Calculated properties

When Ag$_2$In$_2$STe$_3$ in C2 (temperature: 300) is calculated with Boltzmann equation in PBEsol, the mean κ$_L$ at 300 K (BTE, PBEsol) is 1.49 W/(m K), the PBEsol Boltzmann-transport lattice thermal conductivity κ$_l$ along the lowest-κ direction at 300 K is 1.30 W/(m K), the ratio of κ$_{ph}$ in the most conductive direction to that in the least conductive (300 K, Boltzmann equation, PBEsol) is 1.23, the average fractional linewidth Γ/ω at T = 300 K from the phonon BTE with PBEsol force constants is 4.90 % and the relative contribution of phonon coherences to the lattice thermal conductivity at 300 K (BTE, PBEsol) is 5.09 %.
When Ca$_2$SSe$_2$Zn in Cmc2$_1$ (temperature: 300) is calculated with Boltzmann equation in PBEsol, the mean κ$_L$ at 300 K (BTE, PBEsol) is 2.19 W/(m K), the PBEsol Boltzmann-transport lattice thermal conductivity κ$_l$ along the lowest-κ direction at 300 K is 1.73 W/(m K), the ratio of κ$_{ph}$ in the most conductive direction to that in the least conductive (300 K, Boltzmann equation, PBEsol) is 1.52, the average fractional linewidth Γ/ω at T = 300 K from the phonon BTE with PBEsol force constants is 3.11 % and the relative contribution of phonon coherences to the lattice thermal conductivity at 300 K (BTE, PBEsol) is 10.03 %.
When sulvanite Cu$_3$NbTe$_4$ (temperature: 300) is calculated with Boltzmann equation in PBEsol, the mean κ$_L$ at 300 K (BTE, PBEsol) is 5.53 W/(m K), the PBEsol Boltzmann-transport lattice thermal conductivity κ$_l$ along the lowest-κ direction at 300 K is 5.53 W/(m K), the ratio of κ$_{ph}$ in the most conductive direction to that in the least conductive (300 K, Boltzmann equation, PBEsol) is 1.00, the average fractional linewidth Γ/ω at T = 300 K from the phonon BTE with PBEsol force constants is 0.91 % and the relative contribution of phonon coherences to the lattice thermal conductivity at 300 K (BTE, PBEsol) is 1.03 %.
When Ag$_2$InGaS$_4$ (silver indium gallium sulfide) in I$\bar{4}$ (temperature: 300) is calculated with Boltzmann equation in PBEsol, the mean κ$_L$ at 300 K (BTE, PBEsol) is 1.11 W/(m K), the PBEsol Boltzmann-transport lattice thermal conductivity κ$_l$ along the lowest-κ direction at 300 K is 1.03 W/(m K), the ratio of κ$_{ph}$ in the most conductive direction to that in the least conductive (300 K, Boltzmann equation, PBEsol) is 1.12, the average fractional linewidth Γ/ω at T = 300 K from the phonon BTE with PBEsol force constants is 2.89 % and the relative contribution of phonon coherences to the lattice thermal conductivity at 300 K (BTE, PBEsol) is 8.48 %.
We ran Boltzmann equation in PBEsol on S$_2$Sc$_2$Te in Immm (temperature: 300) and found that its mean κ$_L$ at 300 K (BTE, PBEsol) is 4.69 W/(m K), its PBEsol Boltzmann-transport lattice thermal conductivity κ$_l$ along the lowest-κ direction at 300 K is 3.05 W/(m K), its ratio of κ$_{ph}$ in the most conductive direction to that in the least conductive (300 K, Boltzmann equation, PBEsol) is 1.94, its average fractional linewidth Γ/ω at T = 300 K from the phonon BTE with PBEsol force constants is 5.75 % and its relative contribution of phonon coherences to the lattice thermal conductivity at 300 K (BTE, PBEsol) is 4.03 %.
When Hg2ZnTe3 in Cc (temperature: 300) is calculated with Boltzmann equation in PBEsol (remark: without scattering by electrons), the mean κ$_L$ at 300 K (BTE, PBEsol) is 1.29 W/(m K), the PBEsol Boltzmann-transport lattice thermal conductivity κ$_l$ along the lowest-κ direction at 300 K is 1.16 W/(m K) and the ratio of κ$_{ph}$ in the most conductive direction to that in the least conductive (300 K, Boltzmann equation, PBEsol) is 1.18.
We ran Boltzmann equation in PBEsol on ilmenite zinc metastannate (temperature: 300) and found that its mean κ$_L$ at 300 K (BTE, PBEsol) is 6.24 W/(m K), its PBEsol Boltzmann-transport lattice thermal conductivity κ$_l$ along the lowest-κ direction at 300 K is 5.35 W/(m K), its ratio of κ$_{ph}$ in the most conductive direction to that in the least conductive (300 K, Boltzmann equation, PBEsol) is 1.25, its average fractional linewidth Γ/ω at T = 300 K from the phonon BTE with PBEsol force constants is 2.50 % and its relative contribution of phonon coherences to the lattice thermal conductivity at 300 K (BTE, PBEsol) is 5.00 %.
When calcite-type gallium borate (temperature: 300, grain: 20) is calculated with Boltzmann equation in PBEsol, the mean κ$_L$ at 300 K (BTE, PBEsol) is 16.07 W/(m K), the PBEsol Boltzmann-transport lattice thermal conductivity κ$_l$ along the lowest-κ direction at 300 K is 15.86 W/(m K), the ratio of κ$_{ph}$ in the most conductive direction to that in the least conductive (300 K, Boltzmann equation, PBEsol) is 1.04, the average fractional linewidth Γ/ω at T = 300 K from the phonon BTE with PBEsol force constants is 1.20 %, the relative contribution of phonon coherences to the lattice thermal conductivity at 300 K (BTE, PBEsol) is 2.00 % and the average lattice thermal conductivity for a grain size of 20 nm at 300 K (BTE, PBEsol) is 6.49 W/(m K).
When spinel magnesium orthosilicate (temperature: 300, grain: 20) is calculated with Boltzmann equation in PBEsol, the mean κ$_L$ at 300 K (BTE, PBEsol) is 30.19 W/(m K), the PBEsol Boltzmann-transport lattice thermal conductivity κ$_l$ along the lowest-κ direction at 300 K is 30.19 W/(m K), the ratio of κ$_{ph}$ in the most conductive direction to that in the least conductive (300 K, Boltzmann equation, PBEsol) is 1.00, the average fractional linewidth Γ/ω at T = 300 K from the phonon BTE with PBEsol force constants is 0.88 %, the relative contribution of phonon coherences to the lattice thermal conductivity at 300 K (BTE, PBEsol) is 2.40 % and the average lattice thermal conductivity for a grain size of 20 nm at 300 K (BTE, PBEsol) is 9.94 W/(m K). In experiments on Mg2SiO4 (Pnma), the thermal conductivity is 3.4 W/(m K) (ceramic, 298 K, sintered, bulk density 2.8 g/cm3).
When rock-salt gallium nitride in Fm$\bar{3}$m (temperature: 300, grain: 50) is calculated with Boltzmann equation in PBEsol, the mean κ$_L$ at 300 K (BTE, PBEsol) is 8.86 W/(m K), the PBEsol Boltzmann-transport lattice thermal conductivity κ$_l$ along the lowest-κ direction at 300 K is 8.86 W/(m K), the ratio of κ$_{ph}$ in the most conductive direction to that in the least conductive (300 K, Boltzmann equation, PBEsol) is 1.00, the average fractional linewidth Γ/ω at T = 300 K from the phonon BTE with PBEsol force constants is 6.69 %, the relative contribution of phonon coherences to the lattice thermal conductivity at 300 K (BTE, PBEsol) is 6.65 % and the average lattice thermal conductivity for a grain size of 50 nm at 300 K (BTE, PBEsol) is 5.87 W/(m K). Experimentally, GaN (wurtzite, P63mc) has a thermal conductivity of 2 W/(cm K).
We ran Boltzmann equation in PBEsol on spinel zinc rhodium oxide (temperature: 300) and found that its mean κ$_L$ at 300 K (BTE, PBEsol) is 45.29 W/(m K), its PBEsol Boltzmann-transport lattice thermal conductivity κ$_l$ along the lowest-κ direction at 300 K is 45.29 W/(m K), its ratio of κ$_{ph}$ in the most conductive direction to that in the least conductive (300 K, Boltzmann equation, PBEsol) is 1.00, its average fractional linewidth Γ/ω at T = 300 K from the phonon BTE with PBEsol force constants is 0.35 % and its relative contribution of phonon coherences to the lattice thermal conductivity at 300 K (BTE, PBEsol) is 0.93 %.
When chalcopyrite zinc silicon arsenide in I$\bar{4}$2d (temperature: 300) is calculated with Boltzmann equation in PBEsol, the mean κ$_L$ at 300 K (BTE, PBEsol) is 19.20 W/(m K), the PBEsol Boltzmann-transport lattice thermal conductivity κ$_l$ along the lowest-κ direction at 300 K is 17.53 W/(m K), the ratio of κ$_{ph}$ in the most conductive direction to that in the least conductive (300 K, Boltzmann equation, PBEsol) is 1.14, the average fractional linewidth Γ/ω at T = 300 K from the phonon BTE with PBEsol force constants is 0.52 % and the relative contribution of phonon coherences to the lattice thermal conductivity at 300 K (BTE, PBEsol) is 0.83 %. Experimentally, ZnSiAs2 (I-42d) has a thermal conductivity of 0.14 W/(cm K) (300 K).
We ran Boltzmann equation in PBEsol on ZnPt$_3$O$_6$ (zinc platinum oxide) in Cmmm (temperature: 300) and found that its mean κ$_L$ at 300 K (BTE, PBEsol) is 23.66 W/(m K), its PBEsol Boltzmann-transport lattice thermal conductivity κ$_l$ along the lowest-κ direction at 300 K is 17.88 W/(m K), its ratio of κ$_{ph}$ in the most conductive direction to that in the least conductive (300 K, Boltzmann equation, PBEsol) is 1.67, its average fractional linewidth Γ/ω at T = 300 K from the phonon BTE with PBEsol force constants is 0.98 % and its relative contribution of phonon coherences to the lattice thermal conductivity at 300 K (BTE, PBEsol) is 0.87 %.
When Hg$_2$BeTe$_3$ (mercury beryllium telluride) in Cmc2$_1$ (temperature: 300) is calculated with Boltzmann equation in PBEsol, the mean κ$_L$ at 300 K (BTE, PBEsol) is 1.20 W/(m K), the PBEsol Boltzmann-transport lattice thermal conductivity κ$_l$ along the lowest-κ direction at 300 K is 1.06 W/(m K), the ratio of κ$_{ph}$ in the most conductive direction to that in the least conductive (300 K, Boltzmann equation, PBEsol) is 1.28, the average fractional linewidth Γ/ω at T = 300 K from the phonon BTE with PBEsol force constants is 3.36 % and the relative contribution of phonon coherences to the lattice thermal conductivity at 300 K (BTE, PBEsol) is 5.99 %.
When chalcopyrite BeP$_2$Sn (temperature: 300) is calculated with Boltzmann equation in PBEsol, the mean κ$_L$ at 300 K (BTE, PBEsol) is 31.17 W/(m K), the PBEsol Boltzmann-transport lattice thermal conductivity κ$_l$ along the lowest-κ direction at 300 K is 29.29 W/(m K), the ratio of κ$_{ph}$ in the most conductive direction to that in the least conductive (300 K, Boltzmann equation, PBEsol) is 1.10, the average fractional linewidth Γ/ω at T = 300 K from the phonon BTE with PBEsol force constants is 0.30 % and the relative contribution of phonon coherences to the lattice thermal conductivity at 300 K (BTE, PBEsol) is 0.00 %.
We ran Boltzmann equation in PBEsol on MgCu2SiTe4 in I-42m, #121 (temperature: 300) and found that its mean κ$_L$ at 300 K (BTE, PBEsol) is 4.89 W/(m K), its PBEsol Boltzmann-transport lattice thermal conductivity κ$_l$ along the lowest-κ direction at 300 K is 4.11 W/(m K), its ratio of κ$_{ph}$ in the most conductive direction to that in the least conductive (300 K, Boltzmann equation, PBEsol) is 1.28, its average fractional linewidth Γ/ω at T = 300 K from the phonon BTE with PBEsol force constants is 1.44 % and its relative contribution of phonon coherences to the lattice thermal conductivity at 300 K (BTE, PBEsol) is 1.41 %.
When zinc-blende cadmium telluride (temperature: 300) is calculated with Boltzmann equation in PBEsol, the mean κ$_L$ at 300 K (BTE, PBEsol) is 5.93 W/(m K), the PBEsol Boltzmann-transport lattice thermal conductivity κ$_l$ along the lowest-κ direction at 300 K is 5.93 W/(m K), the ratio of κ$_{ph}$ in the most conductive direction to that in the least conductive (300 K, Boltzmann equation, PBEsol) is 1.00, the average fractional linewidth Γ/ω at T = 300 K from the phonon BTE with PBEsol force constants is 2.60 % and the relative contribution of phonon coherences to the lattice thermal conductivity at 300 K (BTE, PBEsol) is 2.00 %. Experimentally, it has a thermal conductivity of 0.06 W/(cm K) (298 K, approximate value).
We ran Boltzmann equation in PBEsol on Cu$_2$GeS$_3$TeZn in P1 (temperature: 300) and found that its mean κ$_L$ at 300 K (BTE, PBEsol) is 7.25 W/(m K), its PBEsol Boltzmann-transport lattice thermal conductivity κ$_l$ along the lowest-κ direction at 300 K is 6.95 W/(m K), its ratio of κ$_{ph}$ in the most conductive direction to that in the least conductive (300 K, Boltzmann equation, PBEsol) is 1.10, its average fractional linewidth Γ/ω at T = 300 K from the phonon BTE with PBEsol force constants is 1.94 % and its relative contribution of phonon coherences to the lattice thermal conductivity at 300 K (BTE, PBEsol) is 1.34 %.
When magnesium tetraboride (MgB$_4$) in Pnma (temperature: 300) is calculated with Boltzmann equation in PBEsol, the mean κ$_L$ at 300 K (BTE, PBEsol) is 14.18 W/(m K), the PBEsol Boltzmann-transport lattice thermal conductivity κ$_l$ along the lowest-κ direction at 300 K is 12.38 W/(m K), the ratio of κ$_{ph}$ in the most conductive direction to that in the least conductive (300 K, Boltzmann equation, PBEsol) is 1.38, the average fractional linewidth Γ/ω at T = 300 K from the phonon BTE with PBEsol force constants is 1.11 % and the relative contribution of phonon coherences to the lattice thermal conductivity at 300 K (BTE, PBEsol) is 4.13 %.
We ran Boltzmann equation in PBEsol on CaGa4O7 in C2/c (temperature: 300) and found that its mean κ$_L$ at 300 K (BTE, PBEsol) is 5.64 W/(m K), its PBEsol Boltzmann-transport lattice thermal conductivity κ$_l$ along the lowest-κ direction at 300 K is 4.58 W/(m K), its ratio of κ$_{ph}$ in the most conductive direction to that in the least conductive (300 K, Boltzmann equation, PBEsol) is 1.65, its average fractional linewidth Γ/ω at T = 300 K from the phonon BTE with PBEsol force constants is 1.58 % and its relative contribution of phonon coherences to the lattice thermal conductivity at 300 K (BTE, PBEsol) is 9.15 %.
When ZnBe$_3$Se$_4$ (zinc beryllium selenide) in P$\bar{4}$3m (temperature: 300) is calculated with Boltzmann equation in PBEsol, the mean κ$_L$ at 300 K (BTE, PBEsol) is 29.21 W/(m K), the PBEsol Boltzmann-transport lattice thermal conductivity κ$_l$ along the lowest-κ direction at 300 K is 29.21 W/(m K), the ratio of κ$_{ph}$ in the most conductive direction to that in the least conductive (300 K, Boltzmann equation, PBEsol) is 1.00, the average fractional linewidth Γ/ω at T = 300 K from the phonon BTE with PBEsol force constants is 0.42 % and the relative contribution of phonon coherences to the lattice thermal conductivity at 300 K (BTE, PBEsol) is 0.73 %.
We ran Boltzmann equation in PBEsol on hexagonal cadmium selenide (temperature: 300, grain: 20) and found that its mean κ$_L$ at 300 K (BTE, PBEsol) is 6.30 W/(m K), its PBEsol Boltzmann-transport lattice thermal conductivity κ$_l$ along the lowest-κ direction at 300 K is 5.97 W/(m K), its ratio of κ$_{ph}$ in the most conductive direction to that in the least conductive (300 K, Boltzmann equation, PBEsol) is 1.17, its average fractional linewidth Γ/ω at T = 300 K from the phonon BTE with PBEsol force constants is 2.84 %, its relative contribution of phonon coherences to the lattice thermal conductivity at 300 K (BTE, PBEsol) is 0.97 % and its average lattice thermal conductivity for a grain size of 20 nm at 300 K (BTE, PBEsol) is 1.63 W/(m K). Measurements on it find a thermal conductivity of 0.063 W/(cm K) (300 K).
We ran Boltzmann equation in PBEsol on AgCd$_2$GaTe$_4$ (silver cadmium gallium telluride) in I$\bar{4}$2m (temperature: 300) and found that its mean κ$_L$ at 300 K (BTE, PBEsol) is 2.82 W/(m K), its PBEsol Boltzmann-transport lattice thermal conductivity κ$_l$ along the lowest-κ direction at 300 K is 2.77 W/(m K), its ratio of κ$_{ph}$ in the most conductive direction to that in the least conductive (300 K, Boltzmann equation, PBEsol) is 1.03, its average fractional linewidth Γ/ω at T = 300 K from the phonon BTE with PBEsol force constants is 2.68 % and its relative contribution of phonon coherences to the lattice thermal conductivity at 300 K (BTE, PBEsol) is 3.12 %.
When B20 iron monosilicide (temperature: 300) is calculated with Boltzmann equation in PBEsol, the mean κ$_L$ at 300 K (BTE, PBEsol) is 23.44 W/(m K), the PBEsol Boltzmann-transport lattice thermal conductivity κ$_l$ along the lowest-κ direction at 300 K is 23.44 W/(m K), the ratio of κ$_{ph}$ in the most conductive direction to that in the least conductive (300 K, Boltzmann equation, PBEsol) is 1.00, the average fractional linewidth Γ/ω at T = 300 K from the phonon BTE with PBEsol force constants is 0.45 % and the relative contribution of phonon coherences to the lattice thermal conductivity at 300 K (BTE, PBEsol) is 0.58 %. In experiments on it, the thermal conductivity is 10.1 W/(m K) (293 K).
We ran Boltzmann equation in PBEsol on orthorhombic bismuth tantalate (temperature: 300) and found that its mean κ$_L$ at 300 K (BTE, PBEsol) is 3.03 W/(m K), its PBEsol Boltzmann-transport lattice thermal conductivity κ$_l$ along the lowest-κ direction at 300 K is 2.65 W/(m K), its ratio of κ$_{ph}$ in the most conductive direction to that in the least conductive (300 K, Boltzmann equation, PBEsol) is 1.40, its average fractional linewidth Γ/ω at T = 300 K from the phonon BTE with PBEsol force constants is 3.06 % and its relative contribution of phonon coherences to the lattice thermal conductivity at 300 K (BTE, PBEsol) is 18.74 %.
We ran Boltzmann equation in PBEsol on As$_3$SbSi$_2$Zn$_2$ in C2 (temperature: 300) and found that its mean κ$_L$ at 300 K (BTE, PBEsol) is 13.90 W/(m K), its PBEsol Boltzmann-transport lattice thermal conductivity κ$_l$ along the lowest-κ direction at 300 K is 13.27 W/(m K), its ratio of κ$_{ph}$ in the most conductive direction to that in the least conductive (300 K, Boltzmann equation, PBEsol) is 1.14, its average fractional linewidth Γ/ω at T = 300 K from the phonon BTE with PBEsol force constants is 0.63 % and its relative contribution of phonon coherences to the lattice thermal conductivity at 300 K (BTE, PBEsol) is 0.50 %.
We ran Boltzmann equation in PBEsol on chalcopyrite magnesium silicon arsenide in I$\bar{4}$2d (temperature: 300, grain: 20) and found that its mean κ$_L$ at 300 K (BTE, PBEsol) is 11.51 W/(m K), its PBEsol Boltzmann-transport lattice thermal conductivity κ$_l$ along the lowest-κ direction at 300 K is 10.90 W/(m K), its ratio of κ$_{ph}$ in the most conductive direction to that in the least conductive (300 K, Boltzmann equation, PBEsol) is 1.08, its average fractional linewidth Γ/ω at T = 300 K from the phonon BTE with PBEsol force constants is 0.70 %, its relative contribution of phonon coherences to the lattice thermal conductivity at 300 K (BTE, PBEsol) is 1.00 % and its average lattice thermal conductivity for a grain size of 20 nm at 300 K (BTE, PBEsol) is 2.98 W/(m K).
When AgCdCuSiTe$_4$ in I$\bar{4}$ (temperature: 300) is calculated with Boltzmann equation in PBEsol, the mean κ$_L$ at 300 K (BTE, PBEsol) is 2.45 W/(m K), the PBEsol Boltzmann-transport lattice thermal conductivity κ$_l$ along the lowest-κ direction at 300 K is 2.22 W/(m K), the ratio of κ$_{ph}$ in the most conductive direction to that in the least conductive (300 K, Boltzmann equation, PBEsol) is 1.15, the average fractional linewidth Γ/ω at T = 300 K from the phonon BTE with PBEsol force constants is 2.61 % and the relative contribution of phonon coherences to the lattice thermal conductivity at 300 K (BTE, PBEsol) is 3.09 %.
We ran Boltzmann equation in PBEsol on chalcopyrite copper aluminum disulfide (temperature: 300, grain: 20) and found that its mean κ$_L$ at 300 K (BTE, PBEsol) is 8.09 W/(m K), its PBEsol Boltzmann-transport lattice thermal conductivity κ$_l$ along the lowest-κ direction at 300 K is 7.96 W/(m K), its ratio of κ$_{ph}$ in the most conductive direction to that in the least conductive (300 K, Boltzmann equation, PBEsol) is 1.05, its average fractional linewidth Γ/ω at T = 300 K from the phonon BTE with PBEsol force constants is 2.29 %, its relative contribution of phonon coherences to the lattice thermal conductivity at 300 K (BTE, PBEsol) is 1.48 % and its average lattice thermal conductivity for a grain size of 20 nm at 300 K (BTE, PBEsol) is 1.46 W/(m K).
When Al$_3$Ge$_2$O$_{14}$SbSr$_3$ in P321 (temperature: 300) is calculated with Boltzmann equation in PBEsol, the mean κ$_L$ at 300 K (BTE, PBEsol) is 2.02 W/(m K), the PBEsol Boltzmann-transport lattice thermal conductivity κ$_l$ along the lowest-κ direction at 300 K is 1.76 W/(m K), the ratio of κ$_{ph}$ in the most conductive direction to that in the least conductive (300 K, Boltzmann equation, PBEsol) is 1.44, the average fractional linewidth Γ/ω at T = 300 K from the phonon BTE with PBEsol force constants is 2.65 % and the relative contribution of phonon coherences to the lattice thermal conductivity at 300 K (BTE, PBEsol) is 26.70 %.
We ran Boltzmann equation in PBEsol on silver aluminum telluride (AgAlTe$_2$) in I$\bar{4}$2d (temperature: 300, grain: 20) and found that its mean κ$_L$ at 300 K (BTE, PBEsol) is 2.13 W/(m K), its PBEsol Boltzmann-transport lattice thermal conductivity κ$_l$ along the lowest-κ direction at 300 K is 2.04 W/(m K), its ratio of κ$_{ph}$ in the most conductive direction to that in the least conductive (300 K, Boltzmann equation, PBEsol) is 1.07, its average fractional linewidth Γ/ω at T = 300 K from the phonon BTE with PBEsol force constants is 2.32 %, its relative contribution of phonon coherences to the lattice thermal conductivity at 300 K (BTE, PBEsol) is 3.80 % and its average lattice thermal conductivity for a grain size of 20 nm at 300 K (BTE, PBEsol) is 0.752 W/(m K).
When gadolinium sesquichloride (Gd$_2$Cl$_3$) in C2/m (temperature: 300) is calculated with Boltzmann equation in PBEsol (remark: without scattering by spins), the mean κ$_L$ at 300 K (BTE, PBEsol) is 2.95 W/(m K), the PBEsol Boltzmann-transport lattice thermal conductivity κ$_l$ along the lowest-κ direction at 300 K is 1.23 W/(m K) and the ratio of κ$_{ph}$ in the most conductive direction to that in the least conductive (300 K, Boltzmann equation, PBEsol) is 3.90.